Computed values

When LaY5Sn3N2 (Imm2, #44) is calculated with HSE06 (remark: doubtful: it includes the strain energy of another functional's geometry), the ΔH_mix relative to La6Sn3N2 (I4/mmm) and Y6Sn3N2 (I4/mmm) is 33.64 meV per atom.